Relaxed structures from a DFT study of the etch step (*Ge)GeCl3 + HF(g) + H2O(g) → *GeH + GeCl3F(g) + H2O(g) (HF breaking the last Ge-Ge back bond, with H2O as the proton's relay) on Ge(111), with one H on each top Ge atom

They can include metastable forms, forms that only their symmetry keeps from distorting, and reference structures, such as a clean host or a free molecule. Many lattices were held, and may come from another functional. Learned potentials proposed many of the starting structures, and made any amorphous part.

A slab (3 Cl, 1 F, 55 Ge, 20 H and 1 O atoms), relaxed in r2SCAN+rVV10 with the first 27 atoms held:
80
Lattice="11.9997 0 0 -5.9999 10.3921 0 0 0 30" pbc="T T F"
H 0 0 6
H 4 0 6
H 8 0 6
H -2 3.464 6
H 2 3.464 6
H 6 3.464 6
H -4 6.928 6
H 0 6.928 6
H 4 6.928 6
Ge 0 0 7.541
Ge 4 0 7.541
Ge 8 0 7.541
Ge -2 3.464 7.541
Ge 2 3.464 7.541
Ge 6 3.464 7.541
Ge -4 6.928 7.541
Ge 0 6.928 7.541
Ge 4 6.928 7.541
Ge 0 2.309 8.358
Ge 4 2.309 8.358
Ge 8 2.309 8.358
Ge -2 5.773 8.358
Ge 2 5.773 8.358
Ge 6 5.773 8.358
Ge -4 9.237 8.358
Ge 0 9.237 8.358
Ge 4 9.237 8.358
Ge 0.003 2.305 10.797
Ge 4 2.308 10.8
Ge 7.998 2.306 10.798
Ge -1.999 5.768 10.783
Ge 2.004 5.767 10.803
Ge 5.998 5.769 10.805
Ge -3.999 9.241 10.792
Ge -0.001 9.242 10.792
Ge 4.001 9.24 10.801
Ge 2.004 1.153 11.628
Ge 5.998 1.155 11.626
Ge 10.001 1.155 11.623
Ge -0.001 4.616 11.602
Ge 8.006 4.616 11.606
Ge -1.997 8.075 11.582
Ge 2.001 8.08 11.611
Ge 6.004 8.082 11.617
Ge 4.003 4.612 11.652
Ge 0.006 4.613 14.034
Ge 8.004 4.611 14.041
Ge -1.99 8.082 14.005
Ge 2.021 1.148 14.073
Ge 5.987 1.145 14.071
Ge 10.009 1.152 14.069
Ge 4.001 4.562 14.121
Ge 1.97 8.1 14.063
Ge 6.051 8.101 14.07
Ge 4.011 6.929 14.741
Ge 7.999 0.015 14.848
Ge -1.991 3.468 14.831
Ge -3.956 6.913 14.832
Ge -0.017 6.914 14.829
Ge 0.018 0.015 14.864
Ge 1.966 3.446 14.881
Ge 6.04 3.446 14.877
Ge -1.994 10.355 14.859
H 0.048 0.019 16.409
H 7.971 0.015 16.392
H -1.978 3.479 16.381
H 1.853 3.457 16.414
H 6.152 3.467 16.413
H -3.907 6.933 16.376
H -0.05 6.932 16.375
H -1.989 10.227 16.393
F 3.985 2.227 17.063
Ge 3.998 6.994 17.191
H 4.088 2.663 17.922
Cl 2.365 5.9 18.111
Cl 5.77 6.072 18.103
Cl 3.932 8.957 18.089
H 4.474 4.304 19.091
O 4.291 3.37 19.278
H 5.079 3.044 19.725

A slab (3 Cl, 1 F, 55 Ge, 20 H and 1 O atoms), relaxed in r2SCAN+rVV10 with the first 27 atoms held:
80
Lattice="11.9997 0 0 -5.9999 10.3921 0 0 0 30" pbc="T T F"
H 0 0 6
H 4 0 6
H 8 0 6
H -2 3.464 6
H 2 3.464 6
H 6 3.464 6
H -4 6.928 6
H 0 6.928 6
H 4 6.928 6
Ge 0 0 7.541
Ge 4 0 7.541
Ge 8 0 7.541
Ge -2 3.464 7.541
Ge 2 3.464 7.541
Ge 6 3.464 7.541
Ge -4 6.928 7.541
Ge 0 6.928 7.541
Ge 4 6.928 7.541
Ge 0 2.309 8.358
Ge 4 2.309 8.358
Ge 8 2.309 8.358
Ge -2 5.773 8.358
Ge 2 5.773 8.358
Ge 6 5.773 8.358
Ge -4 9.237 8.358
Ge 0 9.237 8.358
Ge 4 9.237 8.358
Ge 0 2.31 10.797
Ge 3.999 2.308 10.793
Ge 8 2.309 10.797
Ge -2.001 5.774 10.796
Ge 1.999 5.777 10.799
Ge 6.001 5.774 10.796
Ge -4.001 9.241 10.793
Ge 0.001 9.236 10.798
Ge 3.996 9.237 10.8
Ge 2.001 1.156 11.618
Ge 6 1.154 11.613
Ge 10.001 1.154 11.618
Ge 0.001 4.618 11.616
Ge 4.001 4.615 11.606
Ge 8.001 4.618 11.617
Ge -2.003 8.085 11.609
Ge 1.999 8.083 11.634
Ge 6.002 8.086 11.61
Ge 4.002 4.619 14.044
Ge -2.002 8.084 14.048
Ge 6.001 8.082 14.048
Ge 6.001 1.147 14.057
Ge 2.002 1.156 14.065
Ge 10.001 1.154 14.062
Ge 0 4.622 14.059
Ge 8.008 4.621 14.062
Ge 2.001 8.075 14.085
Ge 8.004 0 14.849
Ge -1.993 3.462 14.848
Ge 2.004 3.469 14.843
Ge 6.004 3.46 14.826
Ge -4 6.932 14.84
Ge -0.013 6.928 14.849
Ge 4.015 6.919 14.832
Ge -5.997 10.388 14.845
Ge -1.998 10.388 14.848
H 7.999 0.031 16.398
H 6.007 3.446 16.383
H -1.985 3.468 16.398
H 2.022 3.476 16.397
H -4.001 6.933 16.39
H -0.07 6.922 16.392
H 4.084 6.869 16.363
H -5.986 10.388 16.396
H -1.988 10.384 16.399
H 5.022 4.564 17.884
H 3.561 5 17.917
F 1.995 6.498 17.903
O 4.393 5.083 18.397
Cl 3.959 8.876 18.428
Cl 0.53 8.98 18.908
Ge 2.262 7.784 19.022
Cl 2.495 6.924 20.92

A slab (3 Cl, 1 F, 55 Ge, 20 H and 1 O atoms), relaxed in r2SCAN+rVV10 with the first 27 atoms held:
80
Lattice="11.9997 0 0 -5.9999 10.3921 0 0 0 30" pbc="T T F"
H 0 0 6
H 4 0 6
H 8 0 6
H -2 3.464 6
H 2 3.464 6
H 6 3.464 6
H -4 6.928 6
H 0 6.928 6
H 4 6.928 6
Ge 0 0 7.541
Ge 4 0 7.541
Ge 8 0 7.541
Ge -2 3.464 7.541
Ge 2 3.464 7.541
Ge 6 3.464 7.541
Ge -4 6.928 7.541
Ge 0 6.928 7.541
Ge 4 6.928 7.541
Ge 0 2.309 8.358
Ge 4 2.309 8.358
Ge 8 2.309 8.358
Ge -2 5.773 8.358
Ge 2 5.773 8.358
Ge 6 5.773 8.358
Ge -4 9.237 8.358
Ge 0 9.237 8.358
Ge 4 9.237 8.358
Ge 0.008 2.308 10.798
Ge 3.994 2.3 10.792
Ge 8.007 2.31 10.779
Ge -1.998 5.773 10.799
Ge 1.997 5.769 10.801
Ge 6 5.774 10.805
Ge -4.002 9.232 10.802
Ge -0.009 9.23 10.792
Ge 4.004 9.235 10.804
Ge 2.001 1.144 11.632
Ge 6.01 1.154 11.569
Ge 10.003 1.157 11.601
Ge 0.001 4.615 11.627
Ge 4.001 4.612 11.616
Ge 8.003 4.612 11.603
Ge -2.005 8.079 11.633
Ge 1.999 8.081 11.612
Ge 6.002 8.079 11.654
Ge 6.003 1.154 13.986
Ge 10.006 1.156 14.035
Ge 8.014 4.621 14.037
Ge 2.017 1.138 14.079
Ge 0.007 4.616 14.073
Ge 4.009 4.566 14.071
Ge -1.998 8.102 14.079
Ge 1.963 8.108 14.066
Ge 6.051 8.106 14.125
Ge 3.998 6.922 14.737
Ge 7.995 0.034 14.826
Ge 6.039 3.436 14.827
Ge -1.997 3.458 14.836
Ge -0.005 0.036 14.88
Ge 4.044 0.022 14.857
Ge 1.995 3.441 14.862
Ge -3.961 6.901 14.881
Ge -0.015 6.924 14.86
H 4.191 0.1 16.386
H 7.947 0.063 16.371
H 11.911 0.128 16.415
H 2.007 3.408 16.406
H 6.043 3.372 16.372
H 9.991 3.449 16.385
H 8.079 6.777 16.415
H -0.032 6.949 16.404
F -3.877 9.302 16.904
Ge 3.915 6.869 17.192
H -4.292 9.055 17.754
Cl 2.215 5.88 18.079
Cl 5.628 5.855 18.112
Cl 3.893 8.853 18.124
H 6.859 7.702 18.974
O -4.971 8.655 19.035
H 6.138 9.034 19.011

A slab (3 Cl, 1 F, 55 Ge, 20 H and 1 O atoms), relaxed in r2SCAN+rVV10 with the first 27 atoms held:
80
Lattice="11.9997 0 0 -5.9999 10.3921 0 0 0 30" pbc="T T F"
H 0 0 6
H 4 0 6
H 8 0 6
H -2 3.464 6
H 2 3.464 6
H 6 3.464 6
H -4 6.928 6
H 0 6.928 6
H 4 6.928 6
Ge 0 0 7.541
Ge 4 0 7.541
Ge 8 0 7.541
Ge -2 3.464 7.541
Ge 2 3.464 7.541
Ge 6 3.464 7.541
Ge -4 6.928 7.541
Ge 0 6.928 7.541
Ge 4 6.928 7.541
Ge 0 2.309 8.358
Ge 4 2.309 8.358
Ge 8 2.309 8.358
Ge -2 5.773 8.358
Ge 2 5.773 8.358
Ge 6 5.773 8.358
Ge -4 9.237 8.358
Ge 0 9.237 8.358
Ge 4 9.237 8.358
Ge 0 2.304 10.798
Ge 3.997 2.307 10.799
Ge 7.996 2.307 10.798
Ge -2 5.767 10.781
Ge 2.005 5.769 10.803
Ge 5.997 5.769 10.803
Ge -3.998 9.242 10.792
Ge 0.003 9.241 10.791
Ge 4.001 9.241 10.801
Ge 2.002 1.154 11.628
Ge 5.995 1.154 11.623
Ge 9.998 1.155 11.627
Ge -0.002 4.618 11.601
Ge 4.002 4.612 11.647
Ge 8.005 4.618 11.605
Ge -1.995 8.075 11.574
Ge 2.003 8.081 11.615
Ge 6.004 8.081 11.614
Ge 0.006 4.617 14.034
Ge 8.005 4.615 14.042
Ge -1.985 8.084 13.995
Ge 2.021 1.151 14.073
Ge 5.985 1.151 14.067
Ge 10.006 1.155 14.074
Ge 4.001 4.566 14.117
Ge 1.972 8.105 14.07
Ge 6.054 8.104 14.066
Ge 4.016 6.932 14.74
Ge -1.99 3.473 14.833
Ge -3.95 6.919 14.828
Ge -0.016 6.918 14.833
Ge 0.018 0.017 14.862
Ge 7.993 0.023 14.856
Ge 1.965 3.45 14.878
Ge 6.04 3.45 14.877
Ge -1.993 10.354 14.853
H 0.047 0.013 16.407
H 7.947 0.038 16.4
H -1.978 3.488 16.383
H 1.845 3.462 16.409
H 6.151 3.461 16.414
H -3.891 6.95 16.372
H -0.053 6.939 16.379
H -1.985 10.213 16.386
F 3.951 2.207 17.012
Ge 4.016 6.982 17.192
H 4.159 2.623 17.863
Cl 2.419 5.85 18.124
Cl 5.818 6.096 18.088
Cl 3.926 8.947 18.09
H 4.732 4.22 19.012
O 4.55 3.282 19.188
H 5.385 2.919 19.503

A slab (3 Cl, 1 F, 55 Ge, 20 H and 1 O atoms), relaxed in r2SCAN+rVV10 with the first 27 atoms held:
80
Lattice="11.9997 0 0 -5.9999 10.3921 0 0 0 30" pbc="T T F"
H 0 0 6
H 4 0 6
H 8 0 6
H -2 3.464 6
H 2 3.464 6
H 6 3.464 6
H -4 6.928 6
H 0 6.928 6
H 4 6.928 6
Ge 0 0 7.541
Ge 4 0 7.541
Ge 8 0 7.541
Ge -2 3.464 7.541
Ge 2 3.464 7.541
Ge 6 3.464 7.541
Ge -4 6.928 7.541
Ge 0 6.928 7.541
Ge 4 6.928 7.541
Ge 0 2.309 8.358
Ge 4 2.309 8.358
Ge 8 2.309 8.358
Ge -2 5.773 8.358
Ge 2 5.773 8.358
Ge 6 5.773 8.358
Ge -4 9.237 8.358
Ge 0 9.237 8.358
Ge 4 9.237 8.358
Ge 0.002 2.307 10.79
Ge 3.997 2.314 10.795
Ge 8.002 2.317 10.794
Ge -2.004 5.767 10.794
Ge 2.003 5.77 10.804
Ge 6.002 5.772 10.811
Ge -4.005 9.235 10.796
Ge 0.007 9.234 10.78
Ge 4.002 9.235 10.805
Ge 6.001 1.149 11.573
Ge 2.001 1.152 11.61
Ge 10.003 1.156 11.607
Ge 0 4.614 11.606
Ge 4.003 4.62 11.648
Ge 8 4.619 11.648
Ge -1.992 8.084 11.576
Ge 2.003 8.079 11.626
Ge 5.999 8.078 11.65
Ge 2.009 1.149 14.049
Ge 5.997 1.148 13.993
Ge 10.001 1.16 14.044
Ge -0.001 4.618 14.042
Ge -1.993 8.09 13.996
Ge 4.006 4.581 14.118
Ge 8 4.62 14.102
Ge 1.972 8.101 14.084
Ge 6.037 8.095 14.119
Ge 7.992 0.032 14.828
Ge -1.989 3.461 14.847
Ge -0.028 6.92 14.83
Ge 3.993 6.932 14.82
Ge -1.982 10.384 14.814
Ge 0.002 0.026 14.856
Ge 1.978 3.448 14.855
Ge 6.018 3.412 14.866
Ge -3.944 6.94 14.868
H 0.011 0.071 16.402
H 7.971 0.105 16.369
H 6.017 3.208 16.395
H -1.96 3.444 16.396
H 1.944 3.421 16.401
H -0.097 6.898 16.372
H -3.771 7.043 16.398
H -1.958 10.371 16.363
F 6.114 5.705 16.652
Ge 3.825 7.037 17.3
H 6.467 5.507 17.559
Cl 2.039 8.074 17.983
Cl 3.619 5.142 18.388
Cl 5.37 8.163 18.379
O 6.823 5.306 18.968
H 6.006 4.901 19.295
H 6.77 6.219 19.289

A slab (3 Cl, 1 F, 55 Ge, 20 H and 1 O atoms), relaxed in r2SCAN+rVV10 with the first 27 atoms held:
80
Lattice="11.9997 0 0 -5.9999 10.3921 0 0 0 30" pbc="T T F"
H 0 0 6
H 4 0 6
H 8 0 6
H -2 3.464 6
H 2 3.464 6
H 6 3.464 6
H -4 6.928 6
H 0 6.928 6
H 4 6.928 6
Ge 0 0 7.541
Ge 4 0 7.541
Ge 8 0 7.541
Ge -2 3.464 7.541
Ge 2 3.464 7.541
Ge 6 3.464 7.541
Ge -4 6.928 7.541
Ge 0 6.928 7.541
Ge 4 6.928 7.541
Ge 0 2.309 8.358
Ge 4 2.309 8.358
Ge 8 2.309 8.358
Ge -2 5.773 8.358
Ge 2 5.773 8.358
Ge 6 5.773 8.358
Ge -4 9.237 8.358
Ge 0 9.237 8.358
Ge 4 9.237 8.358
Ge 0.002 2.309 10.79
Ge 4.002 2.309 10.794
Ge 8.001 2.316 10.796
Ge -2.006 5.769 10.797
Ge 2.002 5.773 10.798
Ge 6.012 5.767 10.806
Ge -3.997 9.238 10.794
Ge -0.001 9.237 10.793
Ge 4.002 9.237 10.798
Ge 2.004 1.155 11.607
Ge 6.004 1.154 11.605
Ge 10.002 1.155 11.601
Ge 0.001 4.618 11.603
Ge 4.005 4.62 11.619
Ge -1.998 8.079 11.606
Ge 2.002 8.082 11.618
Ge 6.003 8.08 11.618
Ge 8.007 4.615 11.659
Ge 2.008 1.153 14.045
Ge 6.001 1.153 14.04
Ge 10.007 1.159 14.034
Ge 0 4.61 14.036
Ge -2 8.083 14.042
Ge 4.015 4.571 14.073
Ge 8.021 4.605 14.119
Ge 1.968 8.102 14.074
Ge 6.051 8.096 14.073
Ge 4.008 6.925 14.745
Ge 0.003 0.018 14.839
Ge 8.008 0.025 14.842
Ge 1.987 3.456 14.841
Ge -0.017 6.909 14.842
Ge -1.992 10.388 14.833
Ge -1.967 3.444 14.868
Ge 6.022 3.439 14.877
Ge -3.968 6.919 14.879
H 0.007 0.051 16.384
H 8.009 0.059 16.387
H -1.881 3.392 16.404
H 1.962 3.437 16.387
H 5.976 3.379 16.415
H -0.044 6.893 16.386
H -3.945 6.991 16.417
H -1.987 10.385 16.382
Ge 3.962 6.951 17.215
F 8.179 4.515 17.418
Cl 2.25 7.92 18.104
Cl 5.658 7.987 18.145
H 7.766 4.831 18.236
Cl 3.985 4.981 18.152
H 6.697 6.223 19.244
O 7.048 5.353 19.494
H 6.253 4.815 19.601
